Computed values

Within HISS, La substituting for Y in Y2Pd4InGe3 (space group C222) (1 in 6) is found to have a density of states N(E) averaged over approximately E_F ± 0.4 eV of 0.434 states/eV per atom.
A Pb substitutional on In in InMg7 (space group Fm-3m, No. 225) (1 out of 8) was studied in r²SCAN, where its density of states N(E) averaged over approximately E_F ± 0.4 eV equals 0.378 states/eV per atom.
A Se substitutional on S (4-fold site) in Ni2Ta9S6 (space group P-62m, No. 189) (with 8.33% selenium) was studied in PBEsol, where its density of states N(E) averaged over approximately E_F ± 0.4 eV equals 0.471 states/eV per atom.
A Cr substitutional on Mo (6-fold site) in MoHfCN (space group P31m, No. 157) (with 16.7% chromium) was studied in PBEsol, where its density of states N(E) averaged over approximately E_F ± 0.4 eV equals 0.456 states/eV per atom.
Within SG4, Sn6Ir2CuRh3Ba3 (space group F222, No. 22) is found to have a density of states N(E) averaged over approximately E_F ± 0.4 eV of 0.556 states/eV per atom.
Neutral antisite Si on the W sublattice in WNbSiC3 (space group P3m1, No. 156) (periodic cell with 24 atoms) was studied in PBEsol, where its density of states N(E) averaged over approximately E_F ± 0.4 eV equals 0.381 states/eV per atom.
Within r²SCAN, a Zn substitutional on Ga (site 3 of 3) in GaFe (space group R-3m, No. 166) (1 out of 13) is found to have a density of states N(E) averaged over approximately E_F ± 0.4 eV of 0.441 states/eV per atom, a spin polarisation of the electronic states near the Fermi level of -55.87 %, a net spin magnetisation per cell of 31.55 μB and a maximum local spin moment of 2.779 μB.
Within PBEsol, an Ag substitutional on Pd (next to 2 Cu, 2 In and 8 Pd) in InCuPd6 (space group P4/mmm, No. 123) (1 out of 24) is found to have a density of states N(E) averaged over approximately E_F ± 0.4 eV of 0.843 states/eV per atom.